hybrid DFT (HSE06) run on Y2Zr8O19 [P-4m2], (001) surface, ending in O over Zr, O and O, from the bulk band edges finished: electron affinity = 4.72 eV
DFT (r2SCAN) run on α-NbO2 [I41/a], (110) surface, ending in O over O and Nb, from the bulk band edges finished: ionization energy = 5.17 eV
r2SCAN+rVV10 with HSE06 band edges run on ScSiTe3 [P-31m, No. 162], Vac_Si (remark: further charges may be stable) finished: zero phonon line (hole capture at charge -2) = 0.65 eV, relaxation energy (hole capture at charge -2) = 0.10 eV, emission peak if radiative (hole capture at charge -2) = 0.55 eV, emission width at 300 K (hole capture at charge -2) = 0.17 eV
r2SCAN+rVV10 run on mercury(II) iodide nitrate [Pnma, No. 62] finished: nearest neighbours (N–O) = 1.25 Å, nearest neighbours (Hg–O) = 2.64 Å, nearest neighbours (Hg–I) = 2.69 Å